DFT results

[DFT (r2SCAN)] TiSi2 in Fddd, C54 structure, axes b < a < c, in compression along [001], other stresses relaxed (remark: past the first instability in r2SCAN): d(Ti–Si) of the most stretched bond at compressive strain ε_c = 16% = 2.976 angstrom, d(Ti–Si) of the most stretched bond at compressive strain ε_c = 16.6% = 3.006 angstrom, d(Ti–Si) of the most stretched bond at compressive strain ε_c = 18% = 3.085 angstrom